Task: estimate the PBE+D3(BJ) result for MoCrO3S3 (Pm) (at 1.5 GPa).
Answer: longest S–X distance (X = first-shell neighbor) 2.146 angstrom and relative volume change -9.982 %

Task: estimate the rev-vdW-DF2 result for Sn₄S₃Se₅ (Cm) (biaxially strained by -4.5% in the (010) plane).
Answer: longest S–X distance (X = first-shell neighbor) 2.657 angstrom and strain component in the direction normal to (010) 2.660 %